Calculated properties

RbLaZnBr6 [P-31c]; r²SCAN+rVV10; Zn–Br nearest-neighbor distance 2.63 Å; La–Br nearest-neighbor distance 2.94 Å; Rb–Br nearest-neighbor distance 3.36 Å
SnAg2Y [Pmmn, no. 59]; r²SCAN; Ag–Sn nearest-neighbor distance 2.88 Å; Y–Ag nearest-neighbor distance 3.16 Å
Cs2TlI3 [Immm]; r²SCAN+rVV10; Tl–I nearest-neighbor distance 3.53 Å; Cs–I nearest-neighbor distance 3.74 Å
GaRuNi6 [Fmmm, no. 69]; r²SCAN; closest Ni–Ni contact distance 2.41 Å; Ru–Ga nearest-neighbor distance 2.52 Å